At the transition-state theory on optB88-vdW//r²SCAN+rVV10 (no better than guessing on published processes) level, the initial uptake of bis(ethylcyclopentadienyl)ruthenium with no inhibitor on bare Ru(0001) surface relative to amorphous Ta2O5 with 4.7 OH nm⁻² (precursor pressure at the surface 10 Pa) (remark: r2SCAN+rVV10 missed its lab check on sticking probabilities; first steps on ideal surfaces, not a film's selectivity; one patch of a glass that a learned potential made; the slab has a lower form; this approach missed its lab check on selectivity; uptake on Ru(0001) may be too high) shows a decadic logarithm of the uptake rate ratio r(Ru(0001))/r(Ta2O5) at 350 °C of 5.7.